According to DFT (r2SCAN), a Ga atom (bonded to 5 O; 3.27 Å from the defect) at an O vacancy holding two H (charge 0; as two H on metals; the missing O was bonded to 3 Ga; nearest metals Ga at 1.9 Å, Ga at 2.1 Å, Ga at 2.6 Å, Ga at 3.0 Å and Ga at 3.4 Å) in amorphous ternary oxide containing gallium and zinc in a mole ratio of 5 to 1 (remark: not checked against measurements; a learned potential made the glass; with the core hole its sign may differ) has an initial-state contribution to the Ga 1s binding energy shift from the average over Ga atoms in the defect-free film of -0.08 eV and a defect-induced initial-state shift in the Ga 1s binding energy of the same atom of 0.07 eV.
According to DFT (r2SCAN), a Ga atom (bonded to 4 O; 3.65 Å from the defect) at interstitial H (charge -1; as H on metal; nearest metals Ga at 1.6 Å, In at 2.3 Å, Ga at 3.0 Å, In at 3.1 Å and Ga at 3.2 Å) in amorphous ternary oxide containing indium and gallium in a mole ratio of 1 to 5 (remark: not checked against measurements; a learned potential made the glass; usually not the lowest form at this charge; without the cell's charged background, about 0.2 eV higher per unit of positive charge; with the core hole its sign may differ) has an initial-state contribution to the Ga 1s binding energy shift from the average over Ga atoms in the defect-free film of -0.28 eV and a defect-induced initial-state shift in the Ga 1s binding energy of the same atom of -0.05 eV.